DFT results

compound	system	method	remark	mixing energy relative to isostructural Sn4S5Se3 and Ge4S5Se3 sheets [meV per atom]
ordered Sn0.5Ge0.5S1.25Se0.75	two-dimensional crystal	revPBE	doubtful: it includes the strain energy of another functional's geometry	18.57